Computed values

DD-r2SCAN gives a Va_O-Sn_Hf pair in m-HfO2 (O site, CN = 3 (Hf), d_avg = 2.08 Å, M = 1 μB (q = +1), 0 μB (q = 0)) (remark: one charge is never the lowest (negative U); such values missed their lab check) a structural relaxation energy of the q = +1 state from the atomic positions of the q = 0 state of 1.42 eV, a HR factor, q = +1, starting at the q = 0 geometry of 54, an energy of the effective phonon mode at charge +1, 1D configuration coordinate for the +1/0 transition of 22 meV, a structural relaxation energy of the q = 0 state from the atomic positions of the q = +1 state of 1.40 eV, a HR factor, q = 0, starting at the q = +1 geometry of 55 and an energy of the effective phonon mode at charge 0, 1D configuration coordinate for the +1/0 transition of 22 meV.

DD-r2SCAN predicts that the point defect Ir_Si in α-quartz SiO2 (total magnetic moment 0 μB for q = +1 and 1 μB for q = 0, metastable configuration at q = 0) (remark: a lower electronic state was found; such values missed their lab check) has a structural relaxation energy of the q = +1 state from the atomic positions of the q = 0 state of 1.40 eV, a HR factor, q = +1, starting at the q = 0 geometry of 52, an energy of the effective phonon mode at charge +1, 1D configuration coordinate for the +1/0 transition of 22 meV, a structural relaxation energy of the q = 0 state from the atomic positions of the q = +1 state of 1.67 eV, a HR factor, q = 0, starting at the q = +1 geometry of 51 and an energy of the effective phonon mode at charge 0, 1D configuration coordinate for the +1/0 transition of 28 meV.

HSE06 hybrid DFT gives the point defect S_Si in 4H-SiC [P63mc] (at the k site of Si, total magnetic moment 0 μ_B for q = +2 and 1 μ_B for q = +1) (remark: the same atoms are lower as another defect; from an extrapolated curve; such values missed their lab check) a structural relaxation energy of the q = +1 state from the atomic positions of the q = +2 state of 1.03 eV and a HR factor, q = +1, starting at the q = +2 geometry of 21.

DD-r2SCAN predicts that Au on Si's site in diamond cubic Si [Fd-3m] (net spin 2 μB at charge +1 and 1 μB at charge 0) (remark: the spin is unsure; such values missed their lab check) has a structural relaxation energy of the q = +1 state from the atomic positions of the q = 0 state of 0.13 eV, a HR factor, q = +1, starting at the q = 0 geometry of 8.2, an energy of the effective phonon mode at charge +1, 1D configuration coordinate for the +1/0 transition of 16 meV, a structural relaxation energy of the q = 0 state from the atomic positions of the q = +1 state of 0.05 eV, a HR factor, q = 0, starting at the q = +1 geometry of 3.0 and an energy of the effective phonon mode at charge 0, 1D configuration coordinate for the +1/0 transition of 16 meV.